Simulation summary

According to DFT-PBEsol, stishovite (SiO2) (space group P42/mnm) (-3.6% uniaxial strain along [110], other dimensions held) has an average nearest-neighbor distance ⟨dNN⟩ of 1.752 Å, a minimum distance from Si to its nearest neighbors of 1.741 Å and a largest Si–ligand distance in the first coordination shell of 1.806 Å. According to DFT-PBEsol, half-Heusler MgNiSb (space group F-43m) (remark: without LO-TO splitting) has a highest phonon wavenumber at q = 0 (without LO–TO splitting) of 258 cm-1. At the DFT-PBE level, CsCl-type ruthenium monosilicide (remark: doubtful) shows a N(E) within ~0.2 eV of EF of 0.116 states/eV per atom. At the DFT (LDA) level, ScAlN2 (space group R-3m) (+1.6% biaxial strain in the (0001) plane) shows an electron effective mass of 0.36 m0.